{"compound": "ScCrTe2", "space_group": "P-3m1, no. 164", "method": "r2SCAN", "V/N [Å³/atom]": 25.2}
{"compound": "NiCO3·5H2O", "space_group": "P-1, no. 2", "method": "r²SCAN+rVV10", "ρ [g cm⁻³]": 2.30, "signed distance to the hull of all other phases (positive above) [meV per atom]": 27, "cohesive energy per atom [eV per atom]": 4.08}
{"compound": "MnIr4AlB2", "space_group": "R-3m", "method": "r2SCAN", "maximum magnetic moment on an individual atom [μ_B]": 3.76, "saturation magnetization [T]": 0.00, "magnitude of the spin polarization at the Fermi level [%]": 0.00, "energy gain of the FM state over the most stable alternative spin configuration [meV per magnetic atom]": -108}
{"compound": "W3Sn2", "space_group": "P-3m1, no. 164", "method": "r2SCAN", "V/N [Å³/atom]": 23.2}
{"compound": "LuCoC", "space_group": "P21/c", "system": "(110) surface, no spin", "method": "r2SCAN", "workfunction [eV]": 3.15}
{"compound": "AuOF3", "space_group": "C2", "method": "the learned potential PET-OMATPES, at its own relaxed structure and not DFT's", "volume V after geometry optimisation with a machine-learned force field [Å³/atom]": 15.89, "E_f (MLIP energies, MLIP-relaxed geometries) [eV per atom]": -0.859, "machine-learned force field energy above the hull of competing phases at MLFF-optimised geometries [meV per atom]": 42}
{"compound": "YPtGe", "space_group": "Pnma, no. 62", "method": "r2SCAN", "K0 [GPa]": 131}
{"compound": "Cr2Co4P3", "space_group": "Pm", "method": "r2SCAN", "ρ [g cm⁻³]": 7.13, "signed distance to the hull of all other phases (positive above) [meV per atom]": 23, "cohesive energy per atom [eV per atom]": 4.51, "electronic density of states at the Fermi level N(EF) [per eV per atom]": 0.35}
{"compound": "LaTiCuSi", "space_group": "Pmmm, no. 47", "system": "no spin", "method": "r2SCAN", "V/N [Å³/atom]": 20.4}
{"compound": "Y2CuO4", "space_group": "Cmce", "method": "r2SCAN", "V/N [Å³/atom]": 12.5}
{"compound": "MgV2(BO3)2", "space_group": "Pnnm, no. 58", "method": "r²SCAN+U", "V/N [Å³/atom]": 9.8}
{"compound": "BiScTe3", "space_group": "Fddd, no. 70", "method": "r²SCAN+rVV10", "net spin moment [μB per atom]": 0.00}
{"compound": "Y3Sc5Ni8", "space_group": "Pm-3m, no. 221", "method": "r2SCAN", "modulus of rigidity [GPa]": 41.6, "Young's modulus of elasticity [GPa]": 110}
{"compound": "Mo3O5", "space_group": "P-1, no. 2", "method": "HSE06", "calculated minimum direct band gap [eV]": 0.97, "ρ [g cm⁻³]": 7.06}
{"compound": "Zr5Al3C2", "space_group": "Cmcm, no. 63", "method": "r2SCAN", "formation energy from the elements [eV per atom]": -0.70}
{"compound": "W2Mo2Mn3", "space_group": "P6/mmm, no. 191", "method": "r2SCAN", "K0 [GPa]": 199}
{"compound": "NiFe2Cl6", "space_group": "P2_1, no. 4", "method": "r²SCAN+U+rVV10", "remark": "the magnetic order is undecided", "maximum magnetic moment on an individual atom [μ_B]": 3.60, "saturation magnetization [T]": 0.62, "energy gain of the FM state over the most stable alternative spin configuration [meV per magnetic atom]": -1}
{"compound": "double perovskite Sr2MnMoO6", "space_group": "P2_1/c, no. 14", "method": "r²SCAN+U", "formation energy from the elements [eV per atom]": -2.65}
{"compound": "RbRaAs", "space_group": "Pnma, no. 62", "method": "r2SCAN", "ρ [g cm⁻³]": 5.13, "signed distance to the hull of all other phases (positive above) [meV per atom]": -50, "cohesive energy per atom [eV per atom]": 2.57}
{"compound": "Ta2V6Fe4Ru12ZnGe7", "space_group": "F-43m, no. 216", "method": "r2SCAN", "modulus of rigidity [GPa]": 79, "Young's modulus of elasticity [GPa]": 212}
{"compound": "Hf6WSb2 (21-30) surface", "space_group": "P-62m, no. 189", "method": "r2SCAN", "specific surface energy [J/m^2]": 1.59}
{"compound": "TaMoC", "space_group": "C2/m, no. 12", "method": "r2SCAN", "ρ [g cm⁻³]": 12.16, "signed distance to the hull of all other phases (positive above) [meV per atom]": 54, "cohesive energy per atom [eV per atom]": 7.48, "electronic density of states at the Fermi level N(EF) [per eV per atom]": 0.37}
{"compound": "K2RuTaO6", "space_group": "Cmmm, no. 65", "method": "r2SCAN", "calculated bandgap [eV]": 1.02}
{"compound": "ThMnSiTe", "space_group": "Pmmn, no. 59", "method": "r²SCAN+rVV10", "net spin moment [μB per atom]": 0.00}
{"compound": "Sm2Mn2Co15 (11-23) surface", "space_group": "R-3m, no. 166", "method": "r2SCAN", "specific surface energy [J/m^2]": 2.01}
{"compound": "rhombohedral lanthanum ferrite", "method": "r²SCAN+U", "calculated bandgap [eV]": 2.76}
{"compound": "SnSe7", "space_group": "P1, no. 1", "method": "r²SCAN+rVV10", "calculated bandgap [eV]": 0.00}
{"compound": "Sr2Zn2TiN4", "space_group": "P-1, no. 2", "method": "r2SCAN", "ρ [g cm⁻³]": 5.08, "signed distance to the hull of all other phases (positive above) [meV per atom]": 26, "cohesive energy per atom [eV per atom]": 4.30}
{"compound": "cesium iodate (CsIO3)", "space_group": "P2_1/m, no. 11", "system": "(011) facet", "method": "r2SCAN", "specific surface energy [J/m^2]": 0.14}
{"compound": "LaGeP2", "space_group": "P-1, no. 2", "system": "no spin", "method": "r²SCAN+rVV10", "ρ [g cm⁻³]": 4.99, "cohesive energy per atom [eV per atom]": 4.69, "electronic density of states at the Fermi level N(EF) [per eV per atom]": 0.271}
{"compound": "Mg4MnBi2Te2", "space_group": "P3m1, no. 156", "method": "r²SCAN+rVV10, by a search for non-collinear orders", "total magnetization from a noncollinear calculation [μB per formula unit]": 0.00}
{"compound": "Ca2SnI3", "space_group": "P3m1, no. 156", "method": "r²SCAN+rVV10", "calculated bandgap [eV]": 1.05}